Formula, Space group, Method, Result
vanadium sulfide V7S8, "C2, monoclinic", r2SCAN, mean atoms-in-molecules (AIM) charge on V 1.37 e; mean atoms-in-molecules (AIM) charge on S -1.20 e
barium manganese ruthenium oxide Ba4MnRuO8, "Cmmm, orthorhombic", r²SCAN+U, mean atoms-in-molecules (AIM) charge on Ba 1.55 e; mean atoms-in-molecules (AIM) charge on Mn 1.81 e; mean atoms-in-molecules (AIM) charge on Ru 2.04 e; mean atoms-in-molecules (AIM) charge on O -1.26 e
Zr6Zn23, Fm-3m, r2SCAN, mean atoms-in-molecules (AIM) charge on Zr 1.18 e; mean atoms-in-molecules (AIM) charge on Zn -0.31 e
AgGeTeS, Cm, r²SCAN+rVV10, mean atoms-in-molecules (AIM) charge on Ag 0.40 e; mean atoms-in-molecules (AIM) charge on Ge 0.62 e; mean atoms-in-molecules (AIM) charge on Te -0.23 e; mean atoms-in-molecules (AIM) charge on S -0.79 e
potassium indium iodide K4InI5, "R-3m, rhombohedral", r²SCAN+rVV10, mean atoms-in-molecules (AIM) charge on K 0.83 e; mean atoms-in-molecules (AIM) charge on In 0.64 e; mean atoms-in-molecules (AIM) charge on I -0.79 e
MnPtS4, C2/m, r²SCAN+rVV10, mean atoms-in-molecules (AIM) charge on Mn 1.34 e; mean atoms-in-molecules (AIM) charge on Pt 0.54 e; mean atoms-in-molecules (AIM) charge on S -0.47 e
scandium cobalt silicide Sc12Co6Si, "Im-3, cubic", r2SCAN, mean atoms-in-molecules (AIM) charge on Co -1.89 e; mean atoms-in-molecules (AIM) charge on Si -2.49 e
Cu-Sn compound Cu2Sn, "P4/nmm, tetragonal", r2SCAN, mean atoms-in-molecules (AIM) charge on Cu -0.15 e; mean atoms-in-molecules (AIM) charge on Sn 0.29 e
Na3Mn4F12, Im-3, r²SCAN+U, mean atoms-in-molecules (AIM) charge on Na 0.91 e; mean atoms-in-molecules (AIM) charge on Mn 1.77 e; mean atoms-in-molecules (AIM) charge on F -0.82 e
cesium potassium mercury chloride CsK2HgCl5, "Immm, orthorhombic", r²SCAN+rVV10, mean atoms-in-molecules (AIM) charge on Cs 0.89 e; mean atoms-in-molecules (AIM) charge on K 0.86 e; mean atoms-in-molecules (AIM) charge on Hg 0.94 e; mean atoms-in-molecules (AIM) charge on Cl -0.71 e
Sr-Pd-Bi compound Sr2Pd3Bi2, "C2/m, monoclinic", r²SCAN+rVV10, mean atoms-in-molecules (AIM) charge on Sr 1.35 e; mean atoms-in-molecules (AIM) charge on Pd -0.66 e; mean atoms-in-molecules (AIM) charge on Bi -0.36 e
strontium calcium nitride SrCaN2, "C2/m, monoclinic", r2SCAN, mean atoms-in-molecules (AIM) charge on Sr 1.42 e; mean atoms-in-molecules (AIM) charge on Ca 1.38 e; mean atoms-in-molecules (AIM) charge on N -1.40 e